First-principles data

Task: estimate the DFT-r2SCAN result for an O atom (bonded to 3 In and 1 Ga; 2.57 Å from the defect) at interstitial H (charge +1; as a hydroxyl; nearest metals In at 2.4 Å, In at 2.4 Å, In at 3.0 Å, Ga at 3.1 Å and Ga at 3.1 Å) in amorphous ternary oxide containing indium and gallium in a mole ratio of 2 to 1 (remark: not checked against measurements; a learned potential made the glass; without the cell's charged background, about 0.2 eV higher per unit of positive charge; with the core hole its sign may differ).
Answer: initial-state O 1s binding-energy shift (relative to its element's mean in the defect-free film) -0.26 eV and initial-state O 1s binding-energy shift (relative to the same atom without the defect) 0.03 eV

Q: What does DFT-r2SCAN give for an O atom (bonded to 2 Ga and 1 Zn; 2.68 Å from the defect) at interstitial H (charge -1; as a hydroxyl; nearest metals Ga at 2.4 Å, Ga at 2.6 Å, Zn at 2.6 Å, Ga at 2.7 Å and Zn at 2.9 Å) in amorphous ternary oxide containing gallium and zinc in a mole ratio of 5 to 1 (remark: not checked against measurements; a learned potential made the glass; metals trap two of the electrons; includes a lasting rearrangement of the glass; without the cell's charged background, about 0.2 eV higher per unit of positive charge; with the core hole its sign may differ)?
A: The initial-state O 1s binding-energy shift (relative to its element's mean in the defect-free film) is 0.30 eV and the initial-state O 1s binding-energy shift (relative to the same atom without the defect) is 0.05 eV.

Q: What does DFT-r2SCAN give for an O atom (bonded to 2 Ga and 1 Zn; 2.16 Å from the defect) at interstitial H (charge +1; as a hydroxyl; nearest metals Ga at 2.4 Å, Zn at 2.6 Å, Ga at 2.7 Å, Zn at 2.9 Å and Ga at 3.1 Å) in amorphous ternary oxide containing gallium and zinc in a mole ratio of 1 to 1 (remark: not checked against measurements; a learned potential made the glass; without the cell's charged background, about 0.2 eV higher per unit of positive charge; with the core hole its sign may differ)?
A: The initial-state O 1s binding-energy shift (relative to its element's mean in the defect-free film) is -0.02 eV and the initial-state O 1s binding-energy shift (relative to the same atom without the defect) is 0.20 eV.

Q: What does DFT-r2SCAN give for an O atom (bonded to 1 In and 2 Ga; 3.57 Å from the defect) at interstitial H (charge +1; as a hydroxyl; nearest metals Ga at 2.4 Å, Ga at 2.5 Å, In at 2.5 Å, Ga at 2.6 Å and In at 2.8 Å) in amorphous ternary oxide containing indium and gallium in a mole ratio of 1 to 2 (remark: not checked against measurements; a learned potential made the glass; without the cell's charged background, about 0.2 eV higher per unit of positive charge; with the core hole its sign may differ)?
A: The initial-state O 1s binding-energy shift (relative to its element's mean in the defect-free film) is 0.23 eV and the initial-state O 1s binding-energy shift (relative to the same atom without the defect) is 0.07 eV.

Q: What does DFT-r2SCAN give for an O atom (bonded to 3 In and 1 Zn; 2.99 Å from the defect) at interstitial H (charge -1; as H on metal; nearest metals Zn at 1.7 Å, In at 2.1 Å, In at 3.0 Å, Zn at 3.3 Å and In at 3.9 Å) in amorphous In-Zn oxide (In:Zn = 2:1) (remark: not checked against measurements; a learned potential made the glass; usually not the lowest form at this charge; without the cell's charged background, about 0.2 eV higher per unit of positive charge; with the core hole its sign may differ)?
A: The initial-state O 1s binding-energy shift (relative to its element's mean in the defect-free film) is 0.20 eV and the initial-state O 1s binding-energy shift (relative to the same atom without the defect) is -0.04 eV.

Task: estimate the DFT-r2SCAN result for an O atom (bonded to 1 Ga and 3 Zn; 2.75 Å from the defect) at an O vacancy holding two H (charge +2; as one H on metal and a hydroxyl; the missing O was bonded to 2 In and 1 Ga; nearest metals Ga at 1.8 Å, In at 2.3 Å, In at 2.4 Å, Zn at 3.4 Å and Zn at 3.7 Å) in amorphous In-Ga-Zn-O (In:Ga:Zn = 5:1:6) (remark: not checked against measurements; a learned potential made the glass; without the cell's charged background, about 0.2 eV higher per unit of positive charge; with the core hole its sign may differ).
Answer: initial-state O 1s binding-energy shift (relative to its element's mean in the defect-free film) 0.36 eV and initial-state O 1s binding-energy shift (relative to the same atom without the defect) -0.39 eV

Q: What does DFT-r2SCAN give for an O atom (bonded to 2 In and 1 Ga; 2.99 Å from the defect) at an O vacancy holding one H (charge +1; as H on metal; the missing O was bonded to 3 In; nearest metals In at 2.0 Å, In at 2.1 Å, In at 2.3 Å, Zn at 2.8 Å and Ga at 3.3 Å) in amorphous In-Ga-Zn-O (In:Ga:Zn = 3:1:1) (remark: not checked against measurements; a learned potential made the glass; includes a lasting rearrangement of the glass; without the cell's charged background, about 0.2 eV higher per unit of positive charge; with the core hole its sign may differ)?
A: The initial-state O 1s binding-energy shift (relative to its element's mean in the defect-free film) is 0.03 eV and the initial-state O 1s binding-energy shift (relative to the same atom without the defect) is 0.30 eV.

Task: estimate the DFT-r2SCAN result for an O atom (bonded to 2 Ga and 1 Zn; 3.64 Å from the defect) at interstitial H (charge -1; as a hydroxyl; nearest metals Ga at 2.5 Å, In at 2.7 Å, In at 3.0 Å, Ga at 3.1 Å and Zn at 3.1 Å) in amorphous In-Ga-Zn-O (In:Ga:Zn = 1:2:1) (remark: not checked against measurements; a learned potential made the glass; it may ionize in a larger cell; metals trap two of the electrons, and in HSE06 such forms are almost never as stable as charge +1; without the cell's charged background, about 0.2 eV higher per unit of positive charge; with the core hole its sign may differ).
Answer: initial-state O 1s binding-energy shift (relative to its element's mean in the defect-free film) -0.27 eV and initial-state O 1s binding-energy shift (relative to the same atom without the defect) 0.06 eV

Q: What does DFT-r2SCAN give for an O atom (bonded to 1 In, 1 Ga and 2 Zn; 2.97 Å from the defect) at an O vacancy holding one H (charge -1; as H on metal; the missing O was bonded to 1 In, 1 Ga and 1 Zn; nearest metals Zn at 1.5 Å, Ga at 1.8 Å, In at 2.0 Å, Ga at 2.7 Å and Zn at 3.5 Å) in amorphous In-Ga-Zn-O (In:Ga:Zn = 2:1:1) (remark: not checked against measurements; a learned potential made the glass; the structure isn't a minimum in HSE06; it may ionize in a larger cell; metals trap two of the electrons, and in HSE06 such forms are almost never as stable as charge +1; without the cell's charged background, about 0.2 eV higher per unit of positive charge; with the core hole its sign may differ)?
A: The initial-state O 1s binding-energy shift (relative to its element's mean in the defect-free film) is 0.28 eV and the initial-state O 1s binding-energy shift (relative to the same atom without the defect) is -0.02 eV.

Task: estimate the DFT-r2SCAN result for an O atom (bonded to 3 Ga; to 1 In and 3 Ga without the defect; 2.95 Å from the defect) at an O vacancy (charge +2; the missing O was bonded to 2 Ga and 1 Zn; nearest metals Ga at 2.3 Å, Zn at 2.4 Å, Ga at 2.6 Å, Ga at 3.5 Å and Ga at 3.6 Å) in amorphous In-Ga-Zn-O (In:Ga:Zn = 1:4:1) (remark: not checked against measurements; a learned potential made the glass; without the cell's charged background, about 0.2 eV higher per unit of positive charge; with the core hole its sign may differ).
Answer: initial-state O 1s binding-energy shift (relative to its element's mean in the defect-free film) -0.02 eV and initial-state O 1s binding-energy shift (relative to the same atom without the defect) 0.09 eV

Task: estimate the DFT-r2SCAN result for an O atom (bonded to 2 In and 2 Zn; 2.86 Å from the defect) at interstitial H (charge +1; as a hydroxyl; nearest metals Zn at 2.3 Å, Zn at 2.4 Å, In at 2.5 Å, In at 2.7 Å and Zn at 2.9 Å) in amorphous ternary oxide containing indium and zinc in a mole ratio of 1 to 5 (remark: not checked against measurements; a learned potential made the glass; without the cell's charged background, about 0.2 eV higher per unit of positive charge; with the core hole its sign may differ).
Answer: initial-state O 1s binding-energy shift (relative to its element's mean in the defect-free film) 0.10 eV and initial-state O 1s binding-energy shift (relative to the same atom without the defect) 0.03 eV

Q: What does DFT-r2SCAN give for an O atom (bonded to 1 In and 3 Zn; 2.87 Å from the defect) at interstitial H (charge -1; as H on metal; nearest metals Ga at 1.7 Å, In at 1.8 Å, Zn at 3.0 Å, In at 3.0 Å and Zn at 3.1 Å) in amorphous In-Ga-Zn oxide (In:Ga:Zn = 2:1:2) (remark: not checked against measurements; a learned potential made the glass; usually not the lowest form at this charge; includes a lasting rearrangement of the glass; without the cell's charged background, about 0.2 eV higher per unit of positive charge; with the core hole its sign may differ)?
A: The initial-state O 1s binding-energy shift (relative to its element's mean in the defect-free film) is 0.33 eV and the initial-state O 1s binding-energy shift (relative to the same atom without the defect) is -0.09 eV.

Task: estimate the DFT-r2SCAN result for an O atom (neighbours In at 2.04 Å (which has 5 O), In at 2.05 Å (5 O), In at 2.22 Å (5 O); 2.55 Å from the defect) at an O vacancy holding one H (charge -1; as H on metal; the missing O was bonded to 3 In and 1 Ga; nearest metals In at 1.6 Å, Ga at 1.7 Å, In at 2.4 Å, In at 2.4 Å and Ga at 3.6 Å) in amorphous In-Ga oxide (In:Ga = 1:1) (remark: not checked against measurements; a learned potential made the glass; metals trap two of the electrons, and in HSE06 such forms are almost never as stable as charge +1; without the cell's charged background, about 0.2 eV higher per unit of positive charge; with the core hole its sign may differ).
Answer: initial-state O 1s binding-energy shift (relative to its element's mean in the defect-free film) -0.44 eV and initial-state O 1s binding-energy shift (relative to the same atom without the defect) 0.33 eV

Q: What does DFT-r2SCAN give for an O atom (bonded to 2 Ga and 1 Zn; 3.07 Å from the defect) at an O vacancy (charge +2; the missing O was bonded to 2 Ga and 1 Zn; nearest metals Ga at 1.8 Å, Zn at 2.3 Å, Ga at 2.4 Å, Ga at 3.1 Å and Ga at 3.1 Å) in amorphous ternary oxide containing gallium and zinc in a mole ratio of 2 to 1 (remark: not checked against measurements; a learned potential made the glass; without the cell's charged background, about 0.2 eV higher per unit of positive charge; with the core hole its sign may differ)?
A: The initial-state O 1s binding-energy shift (relative to its element's mean in the defect-free film) is -0.37 eV and the initial-state O 1s binding-energy shift (relative to the same atom without the defect) is 0.27 eV.

Q: What does DFT-r2SCAN give for an O atom (bonded to 4 In; 3.37 Å from the defect) at an O vacancy holding two H (charge 0; as two H on metals; the missing O was bonded to 3 In; nearest metals In at 2.0 Å, In at 2.1 Å, In at 2.2 Å, In at 3.3 Å and Zn at 3.3 Å) in amorphous ternary oxide containing indium and zinc in a mole ratio of 5 to 1 (remark: not checked against measurements; a learned potential made the glass; with the core hole its sign may differ)?
A: The initial-state O 1s binding-energy shift (relative to its element's mean in the defect-free film) is 0.24 eV and the initial-state O 1s binding-energy shift (relative to the same atom without the defect) is -0.02 eV.

Task: estimate the DFT-r2SCAN result for an O atom (bonded to 1 In and 3 Zn; 2.67 Å from the defect) at an O vacancy holding one H (charge -1; as H on metal; the missing O was bonded to 2 In and 2 Zn; nearest metals In at 1.9 Å, Zn at 2.1 Å, Zn at 2.1 Å, In at 2.2 Å and Zn at 3.5 Å) in amorphous ternary oxide containing indium and zinc in a mole ratio of 1 to 2 (remark: not checked against measurements; a learned potential made the glass; it may ionize in a larger cell; metals trap two of the electrons, and in HSE06 such forms are almost never as stable as charge +1; without the cell's charged background, about 0.2 eV higher per unit of positive charge; with the core hole its sign may differ).
Answer: initial-state O 1s binding-energy shift (relative to its element's mean in the defect-free film) 0.29 eV and initial-state O 1s binding-energy shift (relative to the same atom without the defect) -0.13 eV